Computed values

tetragonal Ba$_2$TiSnO$_6$ (barium titanium tin oxide) in P4/mmm, ε$_{biax}$ = -3% in the (110) plane by PBEsol -> mean in-plane stress, positive in tension -11.51 GPa
monoclinic SnGe$_3$Se$_3$Te in Pm, (001) biaxial strain, ε$_∥$ = -4.5%, ε$_⊥$ = 0 by rev-vdW-DF2 -> mean in-plane stress, positive in tension -3.706 GPa
ε-Ag3Sn in Pmmn, +2.4% biaxial strain in the (001) plane by PBEsol -> mean in-plane stress, positive in tension 2.638 GPa
rhombohedral Sn$_3$GeSi in R3m, ε$_{biax}$ = -3% in the (0001) plane by PBE -> mean in-plane stress, positive in tension -3.197 GPa
orthorhombic intermetallic RhCu$_3$ in Cmmm, ε$_{biax}$ = -0.75% in the (001) plane by PBE (remark: doubtful) -> mean in-plane stress, positive in tension -1.716 GPa
orthorhombic intermetallic PdAuSn$_8$ in C222, ε$_{biax}$ = -0.75% in the (001) plane by PBEsol -> mean in-plane stress, positive in tension -0.896 GPa
SnGeO4 in P2/c, +2% biaxial strain in the (001) plane, other dimensions held by PBE -> mean in-plane stress, positive in tension 7.642 GPa
delafossite CuInO2 in R-3m, +1.6% biaxial strain in the (11-20) plane by PBEsol+D3(BJ) (remark: doubtful) -> mean in-plane stress, positive in tension 4.337 GPa
rhombohedral intermetallic In$_5$Sn in R32, ε$_{biax}$ = -2% in the (0001) plane by PBEsol -> mean in-plane stress, positive in tension 0.373 GPa
trigonal MoC (molybdenum carbide) in P3m1, (0001) biaxial strain, ε$_∥$ = +3%, ε$_⊥$ = 0 by LDA -> mean in-plane stress, positive in tension 19.32 GPa
hexagonal GeSb$_4$Te$_7$, (0001) biaxial strain, ε$_∥$ = +2%, ε$_⊥$ = 0 by rVV10 -> mean in-plane stress, positive in tension 1.716 GPa
HfGeO4 in I41/a, +3% biaxial strain in the (001) plane by PBEsol -> mean in-plane stress, positive in tension 13.46 GPa